Computed values

With HSE06 hybrid DFT, we obtain for Si3O4 (No. 14) a calculated band gap of 1.06 eV.